Simulation summary

According to PBEsol, PdPt$_3$Si$_4$ (Pmc2$_1$) (-1% uniaxial strain parallel to [100]) has a maximum first-shell Pd–neighbour separation r$_{max}$ of 2.896 Å and an average transverse strain of 0.360 %.

At the optB88-vdW level, Mn$_3$FeTe$_4$ (C2/m) shows a DOS at E$_F$ of 0.592 states/eV per atom, a spin polarization around the Fermi energy of 84.31 % and a maximum atom-resolved spin moment of 3.974 μ_B.

At the Stillinger-Weber (force field) level, Hg$_3$S$_2$Te (P3m1) shows a polycrystalline shear modulus in the Voigt-Reuss-Hill approximation of 17.57 GPa, a Hill Young's modulus E$_H$ of 47.69 GPa, an elastic tensor component C$_{11}$ of 77.14 GPa, an elastic tensor component C$_{12}$ of 43.33 GPa, an elastic tensor component C$_{13}$ of 43.01 GPa and an elastic tensor component C$_{33}$ of 90.28 GPa.

At the PBE level, ordered InP$_{0.5}$As$_{0.5}$ (P$\bar{4}$m2) (at 1 GPa) shows a lowest zone-centre optic mode frequency (negative when imaginary) of 66.45 cm⁻¹.

According to LDA, B$_2$CS (P3m1) (remark: doubtful: it relaxed to a cell whose proportions differ from the given one's by over 8%) has an enthalpy of formation of -0.12 eV atom⁻¹.

At the r2SCAN level, Mo$_3$WZr$_2$N$_6$ (P3m1) (under biaxial strain of +2% in the (11$\bar{2}$0) plane, other dimensions fixed) shows a density of states N(E) averaged over approximately E$_F$ ± 0.4 eV of 0.387 states/eV per atom, a strain energy per atom of 20.44 meV atom⁻¹ and a direction-averaged in-plane stress σ$_{ip}$ (positive for tension) of 14.77 GPa.

According to LDA, Al$_2$ScBiO$_6$ (I$\bar{4}$2m) (at 16 GPa) has a m$_e$* of 0.27 mₑ.

According to PBE, La6Ni6P17 (I-43m) has an average volume per atom of 18.2 Å3/atom.

At the PBEsol level, Pt$_3$IrSi$_4$ (Pm) shows an average volume per atom of 14.7 Å3/atom.

According to PBE, Ga$_4$NAs$_3$ (Cmmm) has a cell length a of 7.342 Å, a lattice constant b of 10.45 Å, a unit-cell edge length c of 3.629 Å, a crystallographic density D$_x$ of 6.177 g cm⁻³, a mean nearest-neighbor separation of 2.402 Å and a minimum first-shell coordination distance d$_{min}$ of Ga of 2.112 Å.

At the r2SCAN level, TiNbSr$_2$O$_6$ (P4/mmm) shows a crystallographic density D$_x$ of 5.429 g cm⁻³, a mean nearest-neighbor separation of 2.150 Å, a cell length a of 5.620 Å, a unit-cell edge length c of 3.989 Å and a mean bond length between the Nb site and its 6 nearest neighbours of 1.994 Å.

At the HSE06@PBE level, Al$_3$In$_3$PAs$_5$ (Cm) (under uniaxial strain of -4.5% in the [001] direction, other dimensions fixed) shows a theoretical direct band gap of 1.529 eV.